With transition-state theory on r2SCAN+rVV10, we obtain for the reaction CoCp(CO)2 → Co(C5H5)(CO)* + CO (CoCp(CO)2 = dicarbonyl(cyclopentadienyl)cobalt) on methyl-terminated amorphous SiO2 with residual OH (2.8 Si-CH3 and 1.4 OH per nm²), a model of SiOCH (1.45 nm² cell, gas at 10 Pa) (remark: this method missed its lab check on sticking probabilities; one patch of a glass that a learned potential made; the slab may have a lower form; with estimated vibrations) a log10 of the net rate per site in s⁻¹, ignoring competing reactions (150 °C) of -17.8, a log10 of the net rate per site in s⁻¹, ignoring competing reactions (250 °C) of -14.1, a log10 of the net rate per site in s⁻¹, ignoring competing reactions (350 °C) of -11.6 and a log10 of the net rate per site in s⁻¹, ignoring competing reactions (450 °C) of -9.9.